C(C)CCHCHCH ring adsorbed on Rh(111)
functional: optB88-vdW//rev-vdW-DF2
remark: the same calculation in rev-vdW-DF2 missed its lab check
formation energy w.r.t. CH4(g) + H2(g): 6.86 eV

V_O–F complex near the a-HfO2/a-SiO2 interface, 0.3 Å into the a-HfO2 from interface 1
functional: TASK
remark: one site in one model; its depth differs with its charge; the same calculation in HSE06 missed its lab check
(+1/-1) charge transition level above the a-HfO2 VBM: 3.29 eV

W [Im-3m], tensile axis [111], superimposed isotropic tension held at 2 GPa, remaining stresses relaxed, with the hydrostatically expanded crystal as the stress and strain reference
functional: r2SCAN meta-GGA
transverse strain ε_⊥ orthogonal to [1-10] and the load under an applied tensile strain of 15%: -3.9 %
transverse strain ε_⊥ orthogonal to [1-10] and the load under an applied tensile strain of 17.5%: -4.4 %
transverse strain ε_⊥ orthogonal to [1-10] and the load under an applied tensile strain of 20%: -4.8 %
transverse strain ε_⊥ orthogonal to [1-10] and the load under an applied tensile strain of 22.5%: -5.3 %
transverse strain ε_⊥ orthogonal to [1-10] and the load under an applied tensile strain of 25%: -5.8 %
transverse strain ε_⊥ orthogonal to [1-10] and the load under an applied tensile strain of 27.5%: -6.4 %

Ge_2Si≡Ge• centre near the interface of SiO2 on relaxed Si0.25Ge0.75(001), 0.5 Å into the Si0.25Ge0.75 from interface 2, total charge 0, reaction: Ge• + H2 → Ge-H + H
functional: r2SCAN meta-GGA
remark: one path at one site in one model; the released atom ends up bonded, not free; more than one step, with one saddle converged; the same calculation in HSE06 missed its lab check
forward energy barrier: 1.45 eV

4H-SiC [P63mc], Mo on Si's site, 4H polytype, charge +2, on the Si site with 4 C at 1.89 to 1.90 Å, atom: C with 3 Si at 1.93 to 1.94 Å and 1 Mo at 1.94 Å, 1.9 Å from the defect
functional: r2SCAN meta-GGA
ground-state q_Bader(C): -2.17 e
shift in the QTAIM atomic charge of C from its value in the defect-free crystal: 0.56 e

a 3-atom Rh cluster on bare θ-TaN(0001), ending in Ta, lowest form found, unreacted with the surface
functional: r2SCAN+rVV10
remark: this method missed its lab check; the program warned about an electronic state; the slab's magnetism may be an artefact
E_b = [n E_adatom/slab − E_cluster/slab − (n − 1) E_slab]/n: -0.04 eV
energy to remove one atom from the cluster as an isolated adatom: 0.02 eV
formation energy per atom with respect to bulk metal: -0.92 eV
energy released per atom on forming the adsorbed cluster from free gas-phase atoms (positive if exothermic): 6.71 eV

beta-Si3N4 [P63/m], interstitial O, net spin 1 μB at charge -1 and 0 μB at charge -2
functional: DD-r2SCAN
remark: one charge is never the lowest (negative U)
(-2/-1) double acceptor level above the valence band: 2.98 eV
(-2/-1) double acceptor level below the conduction band: 3.97 eV

gaseous AlEt3(NH2Me)
functional: PBE0-D3(BJ)
μ: 4.10 D
highest occupied molecular orbital eigenvalue, ε_HOMO: -6.26 eV
theoretical ε_LUMO − ε_HOMO: 5.65 eV
zero-point correction: 686.4 kJ mol⁻¹
standard entropy S° at 298 K: 510 J/(mol K)
harmonic ν̃ of the most intense IR band: 3060 cm-1

amorphous In-Zn mixed oxide with a molar In-to-Zn ratio of 1:2, H atom (of a hydroxyl; nearest O at 0.979 and 1.86 Å; its O has Zn at 2.04 Å (which has 4 O), In at 2.17 Å (6 O), In at 2.24 Å (5 O)) at interstitial H (charge +1; as a hydroxyl; nearest metals Zn at 2.5 Å, In at 2.5 Å, In at 2.7 Å, In at 2.7 Å and In at 2.8 Å)
functional: LAK on r2SCAN geometries
remark: such values missed their lab check, which had only other elements; a learned potential made the glass
²H quadrupole coupling C_Q (eQV_zz/h): 0.243 MHz
electric field gradient asymmetry parameter: 0.03

the gas-phase dissociative electron attachment e⁻ + RuMeCl3 → RuMeCl2⁻ + Cl
functional: PBE0-D3(BJ)//ωB97X-D3(BJ)
remark: not checked against measurements; a ground state's spin is unsure
thermochemical threshold at 0 K: 0.14 eV

α-cristobalite SiO2(101) surface with a single-silanol density of 4.9 nm⁻², reaction O-Ta(NMe2)4* + H2O → O-Ta(NMe2)3(OH)* + HNMe2 (co-reactant's ligand exchange; following O-H* + Ta(NMe2)5 → O-Ta(NMe2)4* + HNMe2; the grafted Ta is bonded to one O of the surface), A = 1.63 nm² per surface cell
functional: r2SCAN+rVV10
length of the newly formed Ta-O bond in the product: 1.91 Å

a-In–Ga–Zn–O with cation ratio In:Ga:Zn = 4:1:1, 48 In atoms, quenched sample no. 2, free of defects
functional: r2SCAN meta-GGA
remark: such values missed their lab check, which had only other elements; a learned potential made the glass
average magnitude of the ¹¹⁵In quadrupole coupling constant C_Q over all In atoms: 195 MHz
average magnitude of C_Q(¹¹⁵In) for the 24 In atoms bonded to 5 O: 200 MHz
average magnitude of C_Q(¹¹⁵In) for the 23 In atoms bonded to 6 O: 192 MHz

a-In–Ga–Zn–O with cation ratio In:Ga:Zn = 3:1:2, Ga atom (bonded to 5 O at 1.81 to 2.06 Å), quenched sample no. 7, free of defects
functional: LAK on r2SCAN geometries
remark: such values missed their lab check; a learned potential made the glass
gallium-71 quadrupolar coupling C_Q: -13.3 MHz

cleavage of iodine from surface-bound SiI2OH, with SiIOH and I both staying adsorbed, on tetragonal MoSi2(112) terminated by silicon
functional: rev-vdW-DF2
remark: not checked against measurements
Δ_rE for separately adsorbed species: -0.26 eV

gas-phase dissociative electron attachment e⁻ + Sn(OH)(OiPr) → Sn(OiPr) + OH⁻
functional: B2GP-PLYP-D3(BJ)//ωB97X-D3(BJ)
remark: not checked against measurements
thermochemical threshold at 0 K: 2.34 eV

2H-WS2 [P63/mmc], Ti on W's site
functional: DD-RSH-CAM
shortest Ti–S bond length, q = 0: 2.38 Å
Ti off-site displacement, q = 0: 0.01 Å
shortest Ti–S bond length, q = -1: 2.38 Å
Ti off-site displacement, q = -1: 0.01 Å
shortest Ti–S bond length, q = -2: 2.39 Å
Ti off-site displacement, q = -2: 0.02 Å

non-crystalline Si2N2O, reaction Si-O + HBr → Si-Br + H-O of one molecule with one Si-O bond, reactant complex at a single typical site: bond length 1.63 Å, Si under attack with 2 O and 2 N neighbors, departing O with 2 Si neighbors and a bond angle of 135°
functional: r2SCAN+rVV10
remark: a learned potential made the glass
net Bader charge of the silicon atom under attack: 3.17 e
atoms-in-molecules (AIM) net charge of the leaving oxygen: -1.64 e
Bader charge on the Br atom of the molecule: -0.13 e
transferred-H Bader charge: 0.12 e

transition state of the gas-phase protolysis Ru(C2H5)Cp(CO)2 + N2H4 → Ru(NH2NH)(C2H5)(CO)2 + CpH, singlet pathway
functional: ωB97X-D3(BJ)
magnitude of the imaginary vibrational frequency: 1354 cm-1
Hirshfeld charge of the first reactant fragment: -0.17 e

Si3Ge (space group P-4m2) with 12.5% of the Ge atoms replaced by As (1.5×10²¹ cm⁻³), ordered alloy, periodic dopants in charge state q = 0, undoped lattice parameters from r2SCAN, w/o SOC
functional: TASK on r2SCAN geometries
remark: the same calculation in HSE06 missed its lab check
theoretical band gap change of the undoped host at the same electron concentration in a jellium background: -0.044 eV

underdense amorphous InGaZnO4 of density 4.75 g/cm³, In atom (with a share of the trapped electrons; neighbours O at 2.13, 2.14, 2.18 and 2.19 Å; nearest metal Ga at 2.66 Å; 2.27 Å from the defect) at an O vacancy holding one H (charge -1; as H on metal; the missing O was bonded to 1 In and 2 Ga; nearest metals Ga at 1.6 Å, Ga at 1.8 Å, In at 2.3 Å, Zn at 3.2 Å and Zn at 3.2 Å)
functional: r2SCAN meta-GGA
remark: a learned potential made the glass; metals trap two of the electrons, and in HSE06 such forms are almost never as stable as charge +1
number of s electrons gained within the atom's sphere on introducing the defect: 0.07

the gas-phase reaction GeHF3 → GeF3 + H
functional: a collision-limit estimate on ωB97M-V//PBE0-D3(BJ)
remark: not checked against measurements
log10 of the upper-bound first-order rate constant (s⁻¹) in the high-pressure limit at 200 °C: -22.1
log10 of the upper-bound first-order rate constant (s⁻¹) in the high-pressure limit at 300 °C: -15.3
log10 of the upper-bound first-order rate constant (s⁻¹) in the high-pressure limit at 400 °C: -10.5

reaction SiH2* → SiH* + H* on Si-terminated ZrSi2(021) (axes c < a < b)
functional: rev-vdW-DF2
remark: this method missed its lab check
activation energy (E_a) relative to the adsorbed reactant state: 0.27 eV

gaseous BMe2(PH3), name: dimethyl(phosphine)boron
functional: CCSD(T)//ωB97X-D3(BJ)
remark: not checked against measurements
IE_v: 6.00 eV
IP_ad: 5.53 eV
AEA: 0.45 eV
anion vertical electron detachment energy (VEDE): 2.34 eV

clean Si(001)-2×1, with one Sn atom in the nearest like top site that isn't bonded to the site, reaction AsH3(g) → AsH2* + H* (dissociative adsorption) at the two atoms of one dimer (bare Si and bare Si), 2.36 nm² cell
functional: HSE06-D3(BJ)//r2SCAN+rVV10
remark: r2SCAN+rVV10 missed its lab check on barriers; the adsorbed state is at another site
activation barrier relative to the adsorbed state: 0.68 eV